First-principles data

At the DD-PBE0 on HSE06 geometries level, Rh on Sn's site in rutile SnO2 (P42/mnm) (charge +1, spin 1, about D2h symmetry) shows a total spin population on the O atoms of 0.85 electrons, a total spin population on the Rh atoms of 1.17 electrons and a total spin population on the Sn atoms of -0.01 electrons. According to hybrid DFT (HSE06), a Pd-for-Zn substitution in zinc oxide (spin-3/2 defect with charge +1 in a roughly C_3v configuration) has a total spin population on the O atoms of 1.26 electrons, a total spin population on the Pd atoms of 1.69 electrons and a total spin population on the Zn atoms of 0.04 electrons. According to DD-PBE0 on HSE06 geometries, an Os-for-Ti substitution in rutile titanium dioxide (P4₂/mnm, #136) (charge +1, spin 3/2, about D2h symmetry) has a total spin population on the O atoms of 0.91 electrons, a total spin population on the Os atoms of 1.93 electrons and a total spin population on the Ti atoms of 0.16 electrons.